First-principles data

| Compound | Case | Method | Remark | Result |
|---|---|---|---|---|
| gaseous CoH(CO)4 | name: tetracarbonylhydridocobalt | ωB97X-D3(BJ) | - | net Hirshfeld charge on the Co atom -0.06 e; net Hirshfeld charge on the H atom -0.01 e; min. signed Hirshfeld charge on one CO ligand 0.01 e; most positive Hirshfeld charge on a single CO ligand 0.05 e |
| gaseous CoCl2(NH2)⁺ | sextet, cation of: amidodichlorocobalt | ωB97X-D3(BJ) | - | net Hirshfeld charge on the Co atom 0.58 e; Hirshfeld charge q(Cl) per atom 0.03 e; net Hirshfeld charge on the amido (NH2) group 0.37 e; Hirshfeld spin population on the Co atom 3.01; unpaired spin population on each chlorine from Hirshfeld analysis 0.49; net spin population on the amido moiety in the Hirshfeld scheme 1.02 |
| gaseous Co(CO)4⁺ | triplet, cation of: tetracarbonylcobalt | ωB97X-D3(BJ) | a ground state's spin is unsure | net Hirshfeld charge on the Co atom 0.21 e; min. signed Hirshfeld charge on one CO ligand 0.18 e; most positive Hirshfeld charge on a single CO ligand 0.21 e; Hirshfeld spin population on the Co atom 1.86; minimum Hirshfeld spin population on a single CO ligand 0.02; max. Hirshfeld spin population per carbonyl ligand 0.05 |
| gaseous CoH(CO)⁻ | doublet, anion of: carbonylhydridocobalt | ωB97X-D3(BJ) | - | net Hirshfeld charge on the Co atom -0.30 e; net Hirshfeld charge on the H atom -0.28 e; Hirshfeld partial charge on the carbonyl (CO) ligand -0.42 e; Hirshfeld spin population on the Co atom 1.43; Hirshfeld spin population on the H atom 0.00; spin population (Hirshfeld) of coordinated CO -0.43 |
| gaseous CoCp(N2) | name: (cyclopentadienyl)(dinitrogen)cobalt | ωB97X-D3(BJ) | - | net Hirshfeld charge on the Co atom 0.15 e; Hirshfeld partial charge on the cyclopentadienyl (Cp) ligand -0.18 e; Hirshfeld charge on the dinitrogen ligand 0.02 e; Hirshfeld spin population on the Co atom 1.87; integrated spin density on the cyclopentadienyl moiety (Hirshfeld partitioning) 0.13; Hirshfeld spin population on the dinitrogen ligand 0.00 |
| gaseous Co(CO)(NO)(CNMe)⁻ | doublet, anion of: carbonyl(methyl isocyanide)(nitrosyl)cobalt | ωB97X-D3(BJ) | - | net Hirshfeld charge on the Co atom -0.09 e; Hirshfeld partial charge on the carbonyl (CO) ligand -0.22 e; Hirshfeld charge on the nitrosyl ligand -0.38 e; Hirshfeld charge on the methyl isocyanide ligand -0.31 e; Hirshfeld spin population on the Co atom -1.01; spin population (Hirshfeld) of coordinated CO 0.21 |
| gaseous Co(EtCp)2⁺ | singlet, cation of: bis(ethylcyclopentadienyl)cobalt | ωB97X-D3(BJ) | - | net Hirshfeld charge on the Co atom 0.17 e; Hirshfeld charge on each ethylcyclopentadienyl ligand 0.41 e |
| gaseous Co(NH2)(chd)⁺ | quartet, cation of: amido(1,3-cyclohexadiene)cobalt | ωB97X-D3(BJ) | a ground state's spin is unsure | net Hirshfeld charge on the Co atom 0.45 e; net Hirshfeld charge on the amido (NH2) group -0.03 e; Hirshfeld charge on the 1,3-cyclohexadiene ligand 0.58 e; Hirshfeld spin population on the Co atom 2.48; net spin population on the amido moiety in the Hirshfeld scheme 0.38; Hirshfeld spin population on the 1,3-cyclohexadiene ligand 0.14 |
| gaseous CoH2Cl⁻ | quartet, anion of: chlorodihydridocobalt | ωB97X-D3(BJ) | - | net Hirshfeld charge on the Co atom -0.01 e; Hirshfeld charge q(H) per atom -0.25 e; net Hirshfeld charge on the Cl atom -0.49 e; Hirshfeld spin population on the Co atom 2.74; unpaired spin population on each hydrogen from Hirshfeld analysis 0.08; Hirshfeld spin population on the Cl atom 0.09 |